Simulation summary

According to PBE, Sn2Si3C5 (space group Cm) has a formation energy of 0.23 eV per atom.
According to LDA, MgPb3Se2Te2 (space group P3m1) has a calculated direct band gap of 1.037 eV.